Formula & Symmetry & Theory & Remark & Result \\
\hline
LaRh₂As₂ & I4/mmm & r2SCAN & - & formation enthalpy -0.99 eV per atom \\
La2TiPt3Ga4 & P-4m2 & r2SCAN & - & average Bader charge of La 1.61 e; average Bader charge of Ti 1.22 e; average Bader charge of Pt -1.54 e; average Bader charge of Ga 0.05 e \\
K2TlPdF6 & C2/m & r²SCAN shifted to the HSE06 gap & - & calculated absorption onset relative to the band gap 0.22 eV; photon energy at which the direct absorption coefficient reaches 10 μm⁻¹ 2.84 eV; direct-transition absorption coefficient α(589 nm) 0.00 per μm; maximum theoretical PV efficiency for a 0.5-micrometer-thick absorber (direct absorption only) 12.1 % \\
Ba2VI6 & P21/c & r²SCAN+U+rVV10 & - & closest V–I contact distance 2.85 Å; closest Ba–I contact distance 3.44 Å \\
LaO₂ & P-1 & r2SCAN & - & formation enthalpy -3.07 eV per atom \\
CaYCuTeSe2 & Cmcm & r²SCAN+rVV10 shifted to the HSE06 gap & - & calculated absorption onset relative to the band gap 0.86 eV; photon energy at which the direct absorption coefficient reaches 10 μm⁻¹ 3.04 eV; direct-transition absorption coefficient α(589 nm) 0.63 per μm; maximum theoretical PV efficiency for a 0.5-micrometer-thick absorber (direct absorption only) 14.5 % \\
BaIn₂ThCl₈ & Pmmm & HSE06 & - & calculated band-gap energy 3.57 eV \\
CaGeVO5 & C2/c & r²SCAN+U shifted to the HSE06 gap & - & calculated absorption onset relative to the band gap 0.31 eV; photon energy at which the direct absorption coefficient reaches 10 μm⁻¹ 4.15 eV; direct-transition absorption coefficient α(589 nm) 0.00 per μm; maximum theoretical PV efficiency for a 0.5-micrometer-thick absorber (direct absorption only) 8.0 % \\
RbCoTiS3 & P21/m & r2SCAN & - & closest Co–S contact distance 2.23 Å; closest Ti–S contact distance 2.42 Å; closest Rb–S contact distance 3.26 Å \\
Ti₃PdZn₄ & P4/mmm & r2SCAN & metallic, and in good metals electrons carry most of the heat & B/G 2.69; longitudinal sound velocity vL 5.14 km/s; transverse speed of sound 2.56 km/s; Debye velocity 2.88 km/s; ΘD 347 K; minimum lattice thermal conductivity 0.94 W/m·K \\
Ti₇Bi₄ & C2/m & r2SCAN & - & 3d-projected electron count per Ti site in the occupied bands 3.0; normalized first moment of the occupied Ti 3d projected density of states about EF -1.36 eV; 6s-projected electron count per Bi site in the occupied bands 1.7; normalized first moment of the occupied Bi 6s projected density of states about EF -11.60 eV; 6p-projected electron count per Bi site in the occupied bands 3.8; normalized first moment of the occupied Bi 6p projected density of states about EF -3.31 eV \\
KMnCmWO₆ & P2₁ & r²SCAN+U & - & formation enthalpy -2.62 eV per atom \\
Tl₂SrF₈ & C2/m & r2SCAN & - & effective mass of electrons at an angle of 3° to [10−1] 0.40 m0; effective electron mass in the b direction 0.48 m0; effective mass of electrons at an angle of 24° to [101] 0.50 m0 \\
Ca4AgAl & P4/mmm & r2SCAN & metallic, and in good metals electrons carry most of the heat & B/G 1.65; longitudinal sound velocity vL 4.33 km/s; transverse speed of sound 2.51 km/s; Debye velocity 2.78 km/s; ΘD 263 K; minimum lattice thermal conductivity 0.53 W/m·K \\
LaRuP₂ & P2₁/m & r2SCAN & - & absorptive part of the interband relative permittivity at 3 eV 9.5; absorptive part of the interband relative permittivity at 5 eV 9.2 \\
EuIn₂As₂ & P6₃/mmc & r²SCAN+rVV10 & - & absorptive part of the interband relative permittivity at 3 eV 15; absorptive part of the interband relative permittivity at 5 eV 11 \\